Sc3Ag4Ge2 [P31m], neutral Ag vacancy (9-fold site), 27-atom cell / r²SCAN+rVV10 / density of states within about 0.4 eV of the Fermi level 0.494 states/eV per atom
Ta7GeCo4 [Imma], far pair / GGA-PBEsol / interaction energy of the pair (negative for attraction) 0.012 eV